Simulation summary

1. F$_6$MgTi (P-31c, no. 163), bismuth substituting for titanium (Bi$_{Ti}$), 1/6 substitution: PBEsol calculated largest E$_g$ near the Fermi energy 2.493 eV, calculated E$_{LUMO}$ − E$_{HOMO}$ 0.352 eV